First-principles data

Task: estimate the DFT-r2SCAN result for NbMoPd4 [Pmmm].
Answer: dNN(Pd–Pd) 2.71 Å, shortest Mo–Pd bond length 2.75 Å and dNN(Nb–Nb) 2.78 Å

Task: estimate the DFT-r2SCAN result for Ba6AgAu2N [R3].
Answer: shortest Ba–N bond length 2.78 Å, shortest Ba–Au bond length 3.26 Å and shortest Ba–Ag bond length 3.42 Å

Task: estimate the DFT-r2SCAN result for Ca12Pd6Sn [Im-3].
Answer: dNN(Pd–Pd) 2.65 Å, shortest Ca–Pd bond length 2.80 Å and shortest Ca–Sn bond length 3.62 Å

Q: What does DFT-r2SCAN give for Ba4Pt2Au5 [P2/m]?
A: The dNN(Pt–Pt) is 2.65 Å, the shortest Pt–Au bond length is 2.71 Å, the dNN(Au–Au) is 2.76 Å, the shortest Ba–Pt bond length is 3.21 Å and the shortest Ba–Au bond length is 3.33 Å.

Task: estimate the DFT-r2SCAN result for Cu8In3Sn [P3m1].
Answer: dNN(Cu–Cu) 2.49 Å, shortest Cu–In bond length 2.87 Å and shortest Cu–Sn bond length 2.92 Å

Q: What does DFT-r2SCAN give for Pd2Pt8Cu [C2/m]?
A: The shortest Pd–Cu bond length is 2.66 Å and the dNN(Pt–Pt) is 2.67 Å.

Q: What does DFT-r2SCAN give for SrScGa2 [P4/mmm]?
A: The dNN(Ga–Ga) is 2.78 Å, the shortest Sc–Ga bond length is 2.91 Å and the shortest Sr–Ga bond length is 3.36 Å.

Q: What does DFT-r2SCAN give for Bi2Cu2O2TeS [P4mm]?
A: The shortest Bi–O bond length is 2.30 Å, the shortest Cu–S bond length is 2.34 Å and the shortest Cu–Te bond length is 2.71 Å.

Task: estimate the DFT-r2SCAN result for Sc2Ir5Sn [Pbam].
Answer: shortest Sc–Ir bond length 2.70 Å, dNN(Ir–Ir) 2.71 Å and shortest Ir–Sn bond length 2.73 Å

Task: estimate the r2SCAN+rVV10 result for Na3PaNp2Te6 [C2/m].
Answer: shortest Pa–Te bond length 3.13 Å, shortest Np–Te bond length 3.16 Å and shortest Na–Te bond length 3.20 Å

Q: What does r2SCAN+rVV10 give for TlLuS2 [P6_3/mmc]?
A: The shortest Lu–S bond length is 2.68 Å and the shortest Tl–S bond length is 3.20 Å.

Task: estimate the DFT-r2SCAN result for ScRhPtAl [F-43m].
Answer: shortest Rh–Al bond length 2.71 Å and shortest Sc–Pt bond length 2.71 Å

Q: What does DFT-r2SCAN give for Ca2Au4Ga3Ge [P-4m2]?
A: The shortest Au–Ga bond length is 2.50 Å, the shortest Au–Ge bond length is 2.62 Å and the shortest Ca–Au bond length is 3.33 Å.

Task: estimate the DFT-r2SCAN result for La2CuAu3Si4 [P-4m2].
Answer: shortest Au–Si bond length 2.51 Å, shortest Cu–Si bond length 2.52 Å and shortest La–Si bond length 3.30 Å

Q: What does DFT-r2SCAN give for TiTa5Mn4 [P4/mmm]?
A: The shortest Ta–Mn bond length is 2.63 Å and the shortest Ti–Ta bond length is 2.84 Å.

Task: estimate the r2SCAN+rVV10 result for C10H7BrN2 [P2_1/c].
Answer: shortest H–N bond length 1.01 Å, shortest C–H bond length 1.08 Å, shortest C–N bond length 1.16 Å, dNN(C–C) 1.37 Å and shortest C–Br bond length 1.91 Å

Task: estimate the r2SCAN+rVV10 result for C15H13N3OS2 [P-1].
Answer: shortest H–N bond length 1.03 Å, shortest C–H bond length 1.08 Å, shortest C–O bond length 1.23 Å, shortest C–N bond length 1.30 Å, dNN(C–C) 1.39 Å and shortest C–S bond length 1.74 Å

Q: What does DFT-r2SCAN give for Sc3GeN [Pm-3m]?
A: The shortest Sc–N bond length is 2.17 Å and the shortest Sc–Ge bond length is 3.07 Å.

Task: estimate the DFT-r2SCAN result for Zn6Ga2Al [P-1].
Answer: dNN(Zn–Zn) 2.63 Å, dNN(Ga–Ga) 2.71 Å and shortest Ga–Al bond length 2.74 Å

Q: What does r2SCAN+U+rVV10 give for RbMnFeCl5 [C2/c]?
A: The shortest Fe–Cl bond length is 2.32 Å, the shortest Mn–Cl bond length is 2.43 Å and the shortest Rb–Cl bond length is 3.18 Å.

Task: estimate the r2SCAN+rVV10 result for sodium lanthanum sulfide [R-3m].
Answer: shortest La–S bond length 2.89 Å and shortest Na–S bond length 2.97 Å

Q: What does DFT-r2SCAN give for Ti4TaMn [C2/m]?
A: The shortest Ti–Mn bond length is 2.40 Å and the shortest Ta–Mn bond length is 2.72 Å.

Q: What does r2SCAN+U+rVV10 give for MgCo(OH)2Cl2 [P3m1]?
A: The shortest O–H bond length is 0.97 Å, the shortest Co–O bond length is 2.09 Å, the shortest Mg–O bond length is 2.09 Å, the shortest Co–Cl bond length is 2.51 Å and the shortest Mg–Cl bond length is 2.54 Å.

Task: estimate the DFT-r2SCAN result for Mg4Pt4Si3 [C2/c].
Answer: shortest Pt–Si bond length 2.33 Å, shortest Mg–Pt bond length 2.74 Å and shortest Mg–Si bond length 2.82 Å

Task: estimate the DFT-r2SCAN result for Zr2MnGa [P4/mmm].
Answer: shortest Zr–Ga bond length 2.93 Å and shortest Zr–Mn bond length 2.96 Å

Task: estimate the r2SCAN+rVV10 result for Tl2GeIBrCl2 [I4mm].
Answer: shortest Ge–Cl bond length 2.57 Å, shortest Ge–Br bond length 2.71 Å, shortest Ge–I bond length 3.08 Å, shortest Tl–Br bond length 3.30 Å and shortest Tl–I bond length 3.34 Å

Task: estimate the r2SCAN+rVV10 result for C5H7N3O2 [P2_1/c].
Answer: shortest C–H bond length 1.08 Å, shortest C–O bond length 1.22 Å, dNN(N–N) 1.31 Å and shortest C–N bond length 1.33 Å

Task: estimate the r2SCAN+rVV10 result for C4H6O3 [P21/c].
Answer: shortest H–O bond length 0.98 Å, shortest C–H bond length 1.08 Å and shortest C–O bond length 1.23 Å

Q: What does DFT-r2SCAN give for ScHf2Rh4Zn [R-3m]?
A: The shortest Hf–Rh bond length is 2.68 Å, the shortest Sc–Rh bond length is 2.72 Å and the shortest Rh–Zn bond length is 2.76 Å.

Q: What does DFT-r2SCAN give for Ti2VFe3 [P4/mmm]?
A: The shortest V–Fe bond length is 2.54 Å and the shortest Ti–Fe bond length is 2.58 Å.

Task: estimate the DFT-r2SCAN result for AuGeSi [Pmm2].
Answer: dNN(Si–Si) 2.36 Å, shortest Au–Si bond length 2.38 Å, shortest Ge–Si bond length 2.41 Å, dNN(Ge–Ge) 2.43 Å and shortest Au–Ge bond length 2.47 Å

Q: What does DFT-r2SCAN give for TaW3 [Cmmm]?
A: The dNN(W–W) is 2.72 Å and the dNN(Ta–Ta) is 2.77 Å.